Calculated properties

- SbTlF6 [R-3]: PET-MAD-S 1.6 (machine-learned potential) elastic stiffness constant C11 14.22 GPa, elastic stiffness constant C12 14.45 GPa, elastic stiffness constant C13 6.52 GPa, elastic stiffness constant C33 8.60 GPa, elastic stiffness constant C44 3.14 GPa
- TaPt [Pm3̄m, #221]: GAM (remark: doubtful: the cell is unstable against strain in DFT) elastic stiffness constant C11 145.0 GPa, elastic stiffness constant C12 259.6 GPa, elastic stiffness constant C44 80.84 GPa
- V₂PdLi [P4/mmm, #123]: hybrid DFT (HSE06) (remark: doubtful: the cell is unstable against strain in DFT) elastic stiffness constant C11 117.8 GPa, elastic stiffness constant C12 203.8 GPa, elastic stiffness constant C13 96.80 GPa, elastic stiffness constant C33 226.3 GPa, elastic stiffness constant C44 62.25 GPa
- Al₃NiCu₂ [P4mm, #99]: PET-OMat-S (machine-learned potential) elastic stiffness constant C11 133.1 GPa, elastic stiffness constant C12 136.7 GPa, elastic stiffness constant C13 102.6 GPa, elastic stiffness constant C33 203.1 GPa, elastic stiffness constant C44 91.98 GPa
- Ta₂Ag₂C [R3̄m, #166]: SevenNet-l3i5 (machine-learned potential) elastic stiffness constant C11 174.4 GPa, elastic stiffness constant C12 112.4 GPa, elastic stiffness constant C13 129.5 GPa, elastic stiffness constant C33 228.2 GPa, elastic stiffness constant C44 -37.06 GPa
- CsClF₂ [P6₃/mmc, #194]: DFT (r2SCAN) elastic stiffness constant C11 22.75 GPa, elastic stiffness constant C12 14.48 GPa, elastic stiffness constant C13 10.47 GPa, elastic stiffness constant C33 11.06 GPa, elastic stiffness constant C44 -1.26 GPa
- W₄PtGaS₈ [F4̄3m, #216]: hybrid DFT (HSE06) elastic stiffness constant C11 42.28 GPa, elastic stiffness constant C12 190.1 GPa, elastic stiffness constant C44 20.02 GPa
- K₂PuCl₆ [P3̄m1, #164]: PET-OMat-S (machine-learned potential) elastic stiffness constant C11 22.96 GPa, elastic stiffness constant C12 8.49 GPa, elastic stiffness constant C13 4.06 GPa, elastic stiffness constant C33 15.33 GPa, elastic stiffness constant C44 -4.10 GPa
- D022 ZrAl₃: EAM (force field) elastic stiffness constant C11 68.88 GPa, elastic stiffness constant C12 81.30 GPa, elastic stiffness constant C13 61.46 GPa, elastic stiffness constant C33 72.55 GPa, elastic stiffness constant C44 8.17 GPa
- Ba2Mg6In [P-3m1]: PET-OMat-S (machine-learned potential) elastic stiffness constant C11 34.37 GPa, elastic stiffness constant C12 20.35 GPa, elastic stiffness constant C13 18.45 GPa, elastic stiffness constant C33 35.25 GPa, elastic stiffness constant C44 8.57 GPa
- Nb₂Pd₃Ag [P4mm, #99]: DFT (PBEsol) (remark: doubtful: the cell is unstable against strain in DFT) elastic stiffness constant C11 197.4 GPa, elastic stiffness constant C12 246.2 GPa, elastic stiffness constant C13 152.2 GPa, elastic stiffness constant C33 324.7 GPa, elastic stiffness constant C44 83.41 GPa
- Pb₂Lu₂O₅ [P4/mmm, #123]: DFT (PBEsol) (remark: doubtful: the cell is unstable against strain in DFT) elastic stiffness constant C11 108.3 GPa, elastic stiffness constant C12 197.0 GPa, elastic stiffness constant C13 76.79 GPa, elastic stiffness constant C33 130.8 GPa, elastic stiffness constant C44 22.91 GPa
- LiInC [P6₃/mmc, #194]: DFT (PBEsol) (remark: doubtful: the cell is unstable against strain in DFT) elastic stiffness constant C11 160.9 GPa, elastic stiffness constant C12 167.3 GPa, elastic stiffness constant C13 23.02 GPa, elastic stiffness constant C33 25.99 GPa, elastic stiffness constant C44 25.01 GPa
- Ca3Ag2Ga [P4/mmm]: DFT (PBEsol) (remark: doubtful) elastic stiffness constant C11 60.52 GPa, elastic stiffness constant C12 38.93 GPa, elastic stiffness constant C33 65.13 GPa
- Ra₂SH₂ [I4/mmm, #139]: PET-MAD-S 1.6 (machine-learned potential) elastic stiffness constant C11 74.81 GPa, elastic stiffness constant C12 14.82 GPa, elastic stiffness constant C13 26.00 GPa, elastic stiffness constant C33 78.83 GPa, elastic stiffness constant C44 -9.72 GPa
- Al₇N₂P₂Sb₃ [R3m, #160]: PET-OMat-S (machine-learned potential) elastic stiffness constant C11 -138.6 GPa, elastic stiffness constant C12 258.4 GPa, elastic stiffness constant C13 54.98 GPa, elastic stiffness constant C33 150.8 GPa, elastic stiffness constant C44 8.82 GPa
- CsCuBr₂ [P4/nmm, #129]: DFT (PBEsol) elastic stiffness constant C11 31.40 GPa, elastic stiffness constant C12 34.33 GPa, elastic stiffness constant C13 7.26 GPa, elastic stiffness constant C33 35.69 GPa, elastic stiffness constant C44 3.84 GPa
- Pb2CdSnS4 [R-3m], on the lattice of Pb2CdSnSe4: DFT (PBEsol) elastic stiffness constant C11 50.43 GPa, elastic stiffness constant C12 43.93 GPa, elastic stiffness constant C13 24.64 GPa, elastic stiffness constant C33 68.95 GPa, elastic stiffness constant C44 3.99 GPa
- AgAu₂PdIn₂ [P3m1, #156]: MACE-MPA-0 (machine-learned potential) elastic stiffness constant C11 134.1 GPa, elastic stiffness constant C12 95.56 GPa, elastic stiffness constant C13 71.74 GPa, elastic stiffness constant C33 135.3 GPa, elastic stiffness constant C44 9.43 GPa
- CsCl-type CoSi: DFT (PBEsol) (remark: doubtful: the cell is unstable against strain in DFT) elastic stiffness constant C11 196.5 GPa, elastic stiffness constant C12 243.3 GPa, elastic stiffness constant C44 80.03 GPa
- GeSe₂ [I4̄2d, #122], using the GeS₂ cell parameters: DFT (PBEsol) elastic stiffness constant C11 70.21 GPa, elastic stiffness constant C12 6.73 GPa, elastic stiffness constant C13 44.41 GPa, elastic stiffness constant C33 51.16 GPa, elastic stiffness constant C44 39.57 GPa
- Ba₂MgSb₂ [P3̄m1, #164]: DFT (PBEsol) (remark: doubtful: the cell is unstable against strain in DFT) elastic stiffness constant C11 29.53 GPa, elastic stiffness constant C12 35.73 GPa, elastic stiffness constant C13 14.72 GPa, elastic stiffness constant C33 56.94 GPa, elastic stiffness constant C44 12.10 GPa
- HfTaW₂Ge₂ [P4mm, #99]: DFT (PBEsol) (remark: doubtful: the cell is unstable against strain in DFT) elastic stiffness constant C11 206.8 GPa, elastic stiffness constant C12 282.2 GPa, elastic stiffness constant C13 133.4 GPa, elastic stiffness constant C33 388.8 GPa, elastic stiffness constant C44 68.61 GPa
- CsBrF2 [R-3m]: vdW-DF-cx elastic stiffness constant C11 19.65 GPa, elastic stiffness constant C12 12.14 GPa, elastic stiffness constant C13 11.76 GPa, elastic stiffness constant C33 16.51 GPa, elastic stiffness constant C44 -0.38 GPa
- FeIr₄Cd₃ [P4/mmm, #123]: MACE-MPA-0 (machine-learned potential) elastic stiffness constant C11 276.4 GPa, elastic stiffness constant C12 79.14 GPa, elastic stiffness constant C13 175.2 GPa, elastic stiffness constant C33 172.8 GPa, elastic stiffness constant C44 103.2 GPa
- SrAu2Zn2 [P4/nmm]: DFT (r2SCAN) elastic stiffness constant C11 101.3 GPa, elastic stiffness constant C12 48.86 GPa, elastic stiffness constant C13 71.98 GPa, elastic stiffness constant C33 84.05 GPa, elastic stiffness constant C44 20.87 GPa
- Ba2La2O5 [P4/mmm]: SevenNet-0 (machine-learned potential) elastic stiffness constant C11 96.16 GPa, elastic stiffness constant C12 115.5 GPa, elastic stiffness constant C13 49.69 GPa, elastic stiffness constant C33 74.31 GPa, elastic stiffness constant C44 20.72 GPa
- NbAl₄ [I4/m, #87]: optB88-vdW (remark: doubtful: the cell is unstable against strain in DFT) elastic stiffness constant C11 89.28 GPa, elastic stiffness constant C12 136.9 GPa, elastic stiffness constant C13 60.69 GPa, elastic stiffness constant C33 162.7 GPa, elastic stiffness constant C44 38.90 GPa
- Sc₅Ir₄Ga [P4/mmm, #123]: PET-OMat-S (machine-learned potential) elastic stiffness constant C11 146.8 GPa, elastic stiffness constant C12 155.6 GPa, elastic stiffness constant C13 115.1 GPa, elastic stiffness constant C33 169.3 GPa, elastic stiffness constant C44 78.80 GPa
- Re₈Ge [I4/mmm, #139]: SevenNet-0 (machine-learned potential) elastic stiffness constant C11 317.8 GPa, elastic stiffness constant C12 354.1 GPa, elastic stiffness constant C13 293.4 GPa, elastic stiffness constant C33 323.9 GPa, elastic stiffness constant C44 -9.60 GPa
- ScAuTe₂ [R3̄m, #166]: MACE-MPA-0 (machine-learned potential) (remark: doubtful: the cell is unstable against strain in DFT) elastic stiffness constant C11 75.78 GPa, elastic stiffness constant C12 48.89 GPa, elastic stiffness constant C13 50.69 GPa, elastic stiffness constant C33 77.25 GPa, elastic stiffness constant C44 -42.61 GPa
- PdNi₄In [P6̄m2, #187]: SevenNet-l3i5 (machine-learned potential) elastic stiffness constant C11 142.8 GPa, elastic stiffness constant C12 194.6 GPa, elastic stiffness constant C13 59.51 GPa, elastic stiffness constant C33 267.8 GPa, elastic stiffness constant C44 4.42 GPa